Simulation summary

BLYP gives Sb substituting for Al in La3AlC in Pm-3m (1 in 8) (remark: doubtful: it includes the strain energy of another functional's geometry) a substitutional energy of -1.8 eV. rSCAN gives a Sb-for-vanadium substitution (next to 6 N) in RuVCN in P3m1, No. 156 (1 in 8) (remark: doubtful: it includes the strain energy of another functional's geometry) a substitutional energy of 7.4 eV. r2SCAN meta-GGA gives a La-for-Sr substitution in beta-SrSi2 in I4_1/amd, No. 141 (1 in 10) a substitutional energy of -1.1 eV. rSCAN predicts that a Te-for-S substitution in PtSnS in P2_13, No. 198 (1 in 8) (remark: doubtful: it includes the strain energy of another functional's geometry) has a substitutional energy of 0.9 eV. PBE+D3(BJ) predicts that Se substituting for S (site 1 of 4) in WMo3S8 in Pmm2 (1 in 16) has a substitutional energy of 0.5 eV. PBE+D3(BJ) gives a Pb-for-Ga substitution in ordered In0.5Ga0.5Se in P-6m2, No. 187 (1 in 8) a substitutional energy of 1.4 eV. SevenNet-l3i5 (machine-learned potential) gives a N-for-C substitution (site 4 of 5) in ordered Sn0.2Si0.8C in R3m, No. 160 (1 in 15) a substitutional energy of -1.1 eV. DFT (PBEsol) gives a Si-for-Al substitution in CdInAlO4 in R3m, No. 160 (1 in 4) a substitutional energy of 1.2 eV. r²SCAN+D3(BJ)-ATM gives a F-for-O substitution (next to 2 Ta) in TaNbO5 in Pm, No. 6 (1 in 20) (remark: doubtful: it includes the strain energy of another functional's geometry) a substitutional energy of -0.6 eV. r²SCAN+rVV10 gives a Mg-for-As substitution (next to 6 Te) in As2Te3 in C2/m, No. 12 (1 in 12) a substitutional energy of -1.4 eV. r²SCAN+rVV10 predicts that Nb substituting for Zr in ZrTiS4 in P-3m1 (1 in 4) (remark: doubtful: it includes the strain energy of another functional's geometry) has a substitutional energy of 1.8 eV. PBE+D3 gives Bi substituting for Si (site 1 of 2) in 4H-SiC in P63mc (1 in 16) (remark: doubtful: it includes the strain energy of another functional's geometry) a substitutional energy of 7.2 eV. PW91 gives Sn substituting for Si in B20 CoSi in P213 (1 in 16) (remark: doubtful: it includes the strain energy of another functional's geometry) a substitutional energy of 2.3 eV. DFT (PBEsol) gives an O-for-N substitution (next to 6 Ti) in Ti3InN4 in Pm-3m, No. 221 (1 in 16) a substitutional energy of -2.0 eV. DFT (PBEsol) predicts that a Mg-for-Ag substitution in B2 ScAg in Pm-3m, No. 221 (1 in 16) has a substitutional energy of 0.6 eV. r²SCAN+rVV10 gives a B-for-Si substitution in ZnSnSi2O7 in C2, No. 5 (1 in 6) (remark: doubtful: it includes the strain energy of another functional's geometry) a substitutional energy of 4.2 eV.